amorphous Ge40As29Se31 / r2SCAN with HSE06's shift (remark: a learned potential made the glass) / refractive index n at λ = 1550 nm 4.016
glassy (SnO2)0.8(SiO2)0.147(In2O3)0.053 / r2SCAN with HSE06's shift (remark: a learned potential made the glass) / refractive index n at λ = 633 nm 1.989